Calculated properties

When the reaction Ru(Me-amd)2* → Ru(CH3NC(CH3)NCH2)(Me-amd)* + H* on Ru(0001) (Me-amd: N,N'-dimethylacetamidinate) is calculated with rev-vdW-DF2, the dTS(C-H), breaking bond is 1.53 Å, the abs(ν_imag) at the TS, rigid slab is 955 1/cm, the transition-state net Bader charge of the adsorbate is -0.83 e and the ZPE correction to the forward barrier is -0.16 eV.
When the transition state of the gas-phase oxidative addition NbCp(CO)3 + SiH4 → NbH(SiH3)Cp(CO)3 (step 2 of 2 on the singlet surface) is calculated with ωB97X-D3(BJ), the silicon–hydrogen distance for the bond that the reaction cleaves is 1.80 Å, the Mayer bond order of the reaction's scissile Si–H bond is 0.32, the Nb-Si bond distance (bond that forms during the reaction) is 2.64 Å, the niobium-silicon bond order from Mayer analysis for the bond that the reaction forms is 0.69, the Nb-H bond distance (bond that forms during the reaction) is 1.82 Å and the niobium-hydrogen bond order from Mayer analysis for the bond that the reaction forms is 0.49.
When an O atom (neighbours Ga at 1.87 Å (which has 5 O), Ga at 1.91 Å (4 O), In at 2.19 Å (5 O), In at 2.38 Å (6 O)) in amorphous form of InGaZnO₄ (non-defective cell, melt-quench realization 3) is calculated with HSE06 ΔSCF on r2SCAN geometries (remark: not checked against measurements; a learned potential made the glass), the O 1s core-level binding energy shift relative to the O average in the defect-free film is 0.69 eV.
We ran r2SCAN+rVV10 on the etch step (*Ge)2(*GeH)Si(OH) + H2O(g) + H2O(g) → (*Ge)2Si(OH)2 + *GeH2 + H2O(g) (H2O breaking the Si-Ge dimer bond, with a second H2O as the proton's relay) on Si0.5Ge0.5(100)-(2×1), with one H on each dimer atom (at the Si that starts bonded to O at 1.66, Ge at 2.39, Ge at 2.39 and Ge at 2.46 Å, whose 2.46 Å bond breaks, 1.22 nm² cell) (remark: one random arrangement of the alloy) and found that its bond length d_Si–O in the product for the bond formed in the reaction is 1.64 Å and its bond length d_Ge–H in the product for the bond formed in the reaction is 1.52 Å.
We ran r2SCAN+rVV10 on the reaction O-Hf(NEtMe)3* + H2 → O-HfH(NEtMe)2* + HNEtMe (co-reactant's ligand exchange; following O-H* + Hf(NEtMe)4 → O-Hf(NEtMe)3* + HNEtMe; the grafted Hf is bonded to one O and one OH of the surface) on α-cristobalite SiO₂(101) surface with a single-silanol density of 4.9 nm⁻² (surface supercell of 1.63 nm²) and found that its d(H–N) at the TS (bond formed) is 1.22 Å, its d(Hf–H) at the TS (bond formed) is 2.02 Å, its transition-state interatomic distance of the H–H bond broken in the reaction is 1.13 Å, its TS bond length of the Hf–N bond that is cleaved is 2.41 Å and its lower bound on the TS imaginary frequency is 492 1/cm.
When a free-standing (100) film of 6 cation layers cut from cubic (fluorite, Fm-3m) CeO2 (with 3 H2O taken up on each face per 29 Å² cell) is calculated with LDA on r2SCAN+rVV10 geometries (remark: not checked against measurements), the energy relative to the bulk cubic (fluorite, Fm-3m) phase and free H2O at 0 K is -219.8 meV per cation.
When solid Ru(C11H19Si)2 (C11H19Si has SMILES CC(C)(C)[Si](C)(C)[c-]1cccc1) (molecular crystal, space group Pbcn, 4 formula units per primitive cell, hypothetical packing copied from the Fe analogue) is calculated with rev-vdW-DF2, the Ru-C bond length (avg.) is 2.179 Å, the shortest nonbonded C...C distance between molecules is 3.04 Å, the shortest nonbonded H...H distance between molecules is 2.10 Å and the smallest intermolecular C–H separation is 2.80 Å.
When tetragonal (P42/nmc) HfO2 with Ca on 3.12% of the cation sites and Nb on 6.25% of the cation sites (stress-free, one quasi-random Hf29Nb2CaO64 cell) is calculated with PBEsol (remark: the same calculation in r2SCAN+rVV10 missed its lab check; the tetragonal cell is distorted, and is tetragonal only on average), the orientationally averaged static dielectric constant, clamped cell is 30.6, the lowest eigenvalue of the clamped static dielectric tensor is 24.3, the intermediate principal static κ at fixed strain is 32.7 and the highest principal static k value at fixed strain is 34.9.
When the gas-phase reaction Rh(thd)3 → Rh(thd)2 + thd (thd: 2,2,6,6-tetramethyl-3,5-heptanedionato) is calculated with a collision-limit estimate on ωB97M-V//PBE0-D3(BJ) (remark: not checked against measurements), the log10 k∞ (s⁻¹), upper bound, 200 °C is -10.6, the log10 k∞ (s⁻¹), upper bound, 300 °C is -4.7 and the log10 k∞ (s⁻¹), upper bound, 400 °C is -0.5.
When an In atom (bonded to 5 O; 3.02 Å from the defect) at an O vacancy holding two H (charge 0; as two H on metals; the missing O was bonded to 4 In; nearest metals In at 2.0 Å, In at 2.1 Å, In at 2.9 Å, In at 3.2 Å and In at 3.6 Å) in amorphous In2O3 is calculated with r2SCAN (remark: such values missed their lab check, which had only other elements; a learned potential made the glass; the structure isn't a minimum in HSE06; the sign means little, as η is near 1), the quadrupole coupling constant C_Q of ¹¹⁵In is 298 MHz and the asymmetry parameter η of the electric field gradient tensor is 0.99.
We ran ωB97M-V without VV10//ωB97X-D3(BJ) on gaseous IF6 (name: iodine hexafluoride) (remark: not checked against measurements) and found that its average static electronic dipole polarizability is 7.36 Å³.
When the initial uptake of HfCl4 after the inhibitor acetic acid (100 Pa; a layer with a one-molecule gap in each cell wherever it stays) on pair of bare Cu(111) and, as its reference, amorphous Al₂O₃ with 7.2 OH/nm² (precursor gas at 10 Pa) is calculated with transition-state theory on optB88-vdW//r2SCAN+rVV10 (no better than guessing on published processes) (remark: r2SCAN+rVV10 missed its lab check on sticking probabilities; first steps on ideal surfaces, not a film's selectivity; one patch of a glass that a learned potential made; the limits are for a further step that takes 1 s or no time; the slab has a lower form; this approach missed its lab check on selectivity; uptake on Al2O3 is rough; uptake on Cu(111) is rough), the lower bound on log10(r_uptake on Cu(111) / r_uptake on Al₂O₃) at 250 °C is 0.0, the lower bound on log10(r_uptake on Cu(111) / r_uptake on Al₂O₃) at 350 °C is 2.7, the orders of magnitude by which uptake on Cu(111) is faster than on Al₂O₃ at 250 °C, upper limit is 6.4 and the orders of magnitude by which uptake on Cu(111) is faster than on Al₂O₃ at 350 °C, upper limit is 6.1.
When gaseous Cu(Me-amd) (Me-amd: N,N'-dimethylacetamidinate) is calculated with ωB97M-V//PBE0-D3(BJ), the ground-state spin multiplicity (2S+1) is 1.
When SbClBr₂⁺ → SbClBr⁺ + Br (gas phase) is calculated with ωB97M-V//ωB97X-D3(BJ) (remark: not checked against measurements), the energy change on dissociation at 0 K is 0.95 eV.
We ran r2SCAN on one impact of a neutral 14 eV Ar atom on C(0001) (graphite) (θi = 60° from the normal, impact parameters b1 = 1.79 Å and b2 = 1.37 Å (both top-layer C), Ts = 0 K, at F_max on the projectile) (remark: not checked against measurements; one trajectory, not a mean) and found that its PE vs. resting slab + distant projectile is 2.66 eV.
We ran optB88-vdW//rev-vdW-DF2 on CH2CH adsorbed on Al/Sc-terminated Al3Sc(111) precovered with 13.8 N per nm² (1.16 nm² cell) (remark: the same calculation in rev-vdW-DF2 missed its lab check on clean surfaces; the surface itself rearranges; the layer rearranges into a higher form than its reference, and a lower one may exist; the layer has a lower arrangement that the search missed; the layer is metastable) and found that its formation energy referenced to gas-phase CH₄ and H₂ is 1.20 eV and its shift in adsorption energy vs. the clean surface (positive if weaker) is -0.77 eV.
We ran r2SCAN+rVV10 on the removal of one surface atom as H2O(g) on originally adsorbate-free amorphous Al₂O₃ following an uptake of 9.9 HCl per nm² (cell area 1.11 nm²) (remark: not checked against measurements; a rebuilt layer, which a real surface needn't reach; an upper bound; one patch of a glass that a learned potential made) and found that its lowest removal energy found among the sites, with any ligands supplied by the surface is 1.19 eV.
We ran ωB97M-V//ωB97X-D3(BJ) on the pre-reaction complex of the gas-phase ligand exchange AlH(CH₃)₂ + AlI₃ → AlH(CH₃)I + Al(CH₃)I₂ (spin singlet) (remark: not checked against measurements) and found that its relative enthalpy ΔH at 298 K (isolated reactants taken as zero) is -134.7 kJ/mol.
When gaseous TiHF (name: fluorohydridotitanium) is calculated with binary-encounter-Bethe (BEB) theory on Hartree-Fock orbitals with an ωB97M-V threshold (remark: not checked against measurements; Hartree-Fock's electronic state may differ from DFT's), the electron collisional ionisation rate coefficient in a Maxwellian plasma with kT_e = 2 eV is 2.7e-16 m³/s, the electron collisional ionisation rate coefficient in a Maxwellian plasma with kT_e = 3 eV is 1.6e-15 m³/s, the electron collisional ionisation rate coefficient in a Maxwellian plasma with kT_e = 5 eV is 8.6e-15 m³/s and the electron collisional ionisation rate coefficient in a Maxwellian plasma with kT_e = 10 eV is 3.8e-14 m³/s.
When one Au atom on free-standing pristine monolayer 1H-WSe₂, at 4% biaxial tension is calculated with rev-vdW-DF2 on r2SCAN+rVV10 geometries (remark: the same calculation in r2SCAN+rVV10 missed its lab check), the E_ads at the most favorable site, referenced to the isolated atom, positive for binding is 0.88 eV and the energy at the penetration transition state, referenced to the free atom is 1.39 eV.
We ran RPBE//r2SCAN+rVV10 on the reaction pyridine → C5H4N* + H* (by C-H scission) on bare (110) face of molybdenum (supercell area of 1.12 nm²) (remark: r2SCAN+rVV10 missed its lab check on barriers) and found that its activation energy from the adsorbed state is 0.80 eV and its TS energy relative to separated reactants is -0.49 eV.
We ran r2SCAN on monoclinic (P21/c) HfO2 with In on 6.25% of the cation sites and compensating vacancies on 1.56% of the O sites (clamped to the polar phase's (111) plane at -2% biaxial strain, in its own lowest orientation, one quasi-random Hf30In2O63 cell) (remark: not checked against measurements; the monoclinic phase is strongly distorted) and found that its smallest of the three pseudocubic lattice parameters is 5.040 Å, its intermediate edge length of the pseudocubic cell is 5.156 Å and its longest pseudocubic lattice constant is 5.357 Å.
When the aqueous-phase peracetic acid oxidation of the Ge-Si bond in a Ge(SiH₃)F₂-SiH₃ cluster representing SiGe (extra explicit H2O: 3, etchant: 1 mol/L, reaction type: multistep oxidation) is calculated with PBE0-D3(BJ)/SMD//B3LYP-D4 (remark: this method missed its lab check), the Gibbs free energy of the reactant complex relative to the separated reactants at 25 °C is 23.4 kJ/mol, the ΔG at 25 °C from the separated reactants to the first transition state (Si–O bond formation with hydrogen transfer) is 47.4 kJ/mol, the free energy of INT1 (bond still intact) relative to isolated reactants at 25 °C is 37.3 kJ/mol, the Gibbs free energy of the second intermediate (bond cleaved, nothing in its place) relative to the separated reactants at 25 °C is 41.2 kJ/mol, the Gibbs energy of the third transition state relative to the separated reactants (Ge-O forms, O-O breaks and H transfer, 25 °C) is 62.4 kJ/mol and the Gibbs free energy of the product complex relative to the separated reactants at 25 °C is -410.6 kJ/mol.
When an adlayer of CH₃O on Si-terminated TiSi₂(111) in the C54 phase (A = 1.36 nm²) is calculated with rev-vdW-DF2 (remark: not checked against measurements; the surface itself rearranges; at best metastable in rev-vdW-DF2; may be far too high, as forms that rebuild the surface were set aside), the integral formation energy per adsorbate at 12.5 nm⁻² coverage, vs. CH₄(g), H₂O(g) and H₂(g) is 0.57 eV and the integral formation energy per adsorbate at 13.2 nm⁻² coverage, vs. CH₄(g), H₂O(g) and H₂(g) is 0.78 eV.
When a Zn atom (bonded to 4 O at 1.96 to 2.02 Å) in amorphous InGaZnO_x (In/Ga/Zn molar ratio 3/1/2) (non-defective cell, melt-quench realization 5) is calculated with HSE06 on r2SCAN geometries (remark: such values missed their lab check; a learned potential made the glass), the C_Q(⁶⁷Zn) is 32.4 MHz.
When a Si dangling bond (backed by two Si and one O) near the interface of HfO2/nitrided SiO2 on Si(001) (0.4 Å into the Si from interface 4, the lower (001) face of Si against SiO2) is calculated with r2SCAN (remark: one site in one model; one charge is only metastable; the same calculation in HSE06 failed its lab check), the defect level (+1/0) above EV of silicon is -0.03 eV and the defect level (0/-1) above EV of silicon is 0.84 eV.
We ran r2SCAN on Co diffusing by the vacancy mechanism in WC (P-6m2, no. 187) (substitutional on the C site, paired with V_C) and found that its Q_Bader(Co), lowest-energy state is -0.85 e, its magnetic moment of Co in the lowest-energy state is 0.0 Bohr magnetons, its ΔV_rel (ground state) is 7.8 Å³, its minimum Co-C distance in the ground state is 2.04 Å and its minimum Co-W distance in the ground state is 2.19 Å.
When polar orthorhombic (Pca21) Hf0.5Zr0.5O2 ((001) film at +2% biaxial strain, one quasi-random Hf16Zr16O64 cell, lowest unconstrained path found for polarization reversal in 32 formula units) is calculated with HSE06 on r2SCAN+rVV10 geometries (remark: not checked against measurements; the path passes a structure below both polar states; its saddle is one of uniform reversal), the switching barrier Eb is 10.0 meV per formula unit.
We ran CCSD(T)//ωB97X-D3(BJ) on the gas-phase dissociative electron attachment e⁻ + nPrCHO → CH3CH2CHCHO⁻ + H (parent molecule: butanal) (remark: not checked against measurements) and found that its 0 K thermochemical limit for the reaction is 2.16 eV.
When a regular Si-Si bond near the SiO₂/Si(001) interface (model 2) (1.9 Å into the Si from interface 1, total charge 0, reaction: Si-Si + H2O → Si-OH + H-Si) is calculated with RPBE (remark: one path at one site in one model; not checked against measurements), the ETS − EIS is 1.67 eV, the reverse barrier is 1.90 eV and the energy of reaction (final minus initial state) is -0.24 eV.
We ran PBEsol on the ferroelectric orthorhombic phase of HfO₂ with 12.5% Ce on cation sites, the dopants filling neighbouring cation layers perpendicular to [010] one after another (mechanically free, Hf₂₈Ce₄O₆₄ cell, monodomain, long axis as 1, polarization as 3, sign of P taken from the fluorite reference) (remark: not checked against measurements) and found that its e33 is -1.65 C/m², its e31 is -1.37 C/m², its e32 is -1.24 C/m², its e15 is -0.15 C/m² and its e24 is 0.71 C/m².
We ran rev-vdW-DF2 on Sn in place of one Ir atom 3.5 Å below the Si-terminated IrSi(011) surface (axes b < a < c) (remark: a whole plane shifted sideways, so it may depend on the slab's size; metastable, as a structure with a displaced host atom lies lower) and found that its height of the tin atom over the uppermost atoms of the pristine surface is -3.29 Å, its displacement Δr of Sn from its nominal lattice site is 0.24 Å, its Sn–Si nearest-neighbour distance is 2.63 Å, its Sn–Ir nearest-neighbour distance is 2.70 Å, its QTAIM charge of Sn is 0.65 e and its largest shift in a host atom's position is 0.55 Å.